Hg2TeS in R-3m
functional: r2SCAN
remark: doubtful
V/N: 24.7 A^3/atom